Simulation summary

formula; space group; system; theory; result
In2GaAl2As5; R3m, no. 160; -; DFT-PBEsol; bulk modulus 64 GPa
MgIn2Se4; I-42m, no. 121; +1.6% equibiaxial strain in (110); WC; lowest optical phonon at the zone centre (negative if imaginary) 61.67 cm⁻¹